Calculations on wurtzite Al0.67Sc0.33N with Be on 8.33% of the cation sites and O on 8.33% of the anion sites (zero pressure, one Al28Sc16Be4N44O4 SQS) with r2SCAN meta-GGA (remark: the same calculation in r2SCAN+rVV10 missed its lab check; functionals disagree widely) yield a square of the thickness-mode electromechanical coupling factor k_t of 19.0 %. With HSE06 hybrid DFT, we obtain for wz-Ga0.75Sc0.25N with a cation-site Lu concentration of 2.08% (zero pressure, one Ga35Sc12LuN48 SQS) (remark: not checked against measurements) a square of the thickness-mode electromechanical coupling factor k_t of 7.3 %. Calculations on wurtzite AlN with Ca on 16.7% of the cation sites and Ti on 16.7% of the cation sites ((0001) film at +1% biaxial strain, one quasi-random Al32Ca8Ti8N48 cell) with DFT-LDA (remark: the same calculation in r2SCAN+rVV10 missed its lab check) yield a square of the thickness-mode electromechanical coupling factor k_t of 13.7 %. With r2SCAN meta-GGA, we obtain for wurtzite Al0.75Sc0.25N with Be on 8.33% of the cation sites and O on 8.33% of the anion sites (zero pressure, one Al32Sc12Be4N44O4 SQS) (remark: the same calculation in r2SCAN+rVV10 missed its lab check) a square of the thickness-mode electromechanical coupling factor k_t of 17.0 %. With HSE06 hybrid DFT, we obtain for wz-AlN with a cation-site Sc concentration of 20.8% (zero pressure, one Al38Sc10N48 SQS) (remark: the same calculation in r2SCAN+rVV10 missed its lab check) a square of the thickness-mode electromechanical coupling factor k_t of 13.8 %. Calculations on wurtzite AlN with Zn on 12.5% of the cation sites and Zr on 12.5% of the cation sites (stress-free, one quasi-random Al36Zn6Zr6N48 cell) with GGA-PBEsol (remark: the same calculation in r2SCAN+rVV10 missed its lab check) yield a square of the thickness-mode electromechanical coupling factor k_t of 13.6 %. Calculations on wz-GaN with a cation-site Gd concentration of 16.7% ((0001)-oriented film at 0% biaxial strain, single Ga40Gd8N48 special quasirandom structure) with DFT-LDA (remark: not checked against measurements) yield a square of the thickness-mode electromechanical coupling factor k_t of 4.7 %. Calculations on wurtzite-type AlN ((0001) epitaxial film, in-plane biaxial strain -3%) with DFT-LDA (remark: the same calculation in r2SCAN+rVV10 missed its lab check) yield a square of the thickness-mode electromechanical coupling factor k_t of 3.4 %.